First-principles data

compound, system, method, remark, formation energy at the most stable site (charge +1) [eV], "formation energy at the most stable site (charge -1, counting only the hydride at -1) [eV]"
H at an interstitial site in amorphous InGaZnO4 formed by cooling at 3 K/ps, "averaged over samples, E_F at the CBM, relative to ½H2", HSE, a learned potential made the glass; not checked against measurements, -0.95, 0.81